With r2SCAN, we obtain for interstitial F at the (111) twin boundary in MnP-type NiSi (one solute atom per 1.14 nm²) (remark: not checked against measurements) a segregation energy at the most stable site, relative to an interstitial site in bulk NiSi (negative = favourable) of -1.56 eV.
With rev-vdW-DF2, we obtain for interstitial H at the coincidence interface of Pnma NiSi(010) with two sheets of graphene (1 solute atom/1.13 nm², supercell matching 4:21 surface cells, rotation θ = 12.6°, ε(graphene) = 2.4%, 1%) (remark: not checked against measurements; an idealized interface, with no sites tried inside the graphene) a segregation energy at the most stable site, relative to an interstitial site in bulk NiSi (negative = favourable) of -1.47 eV.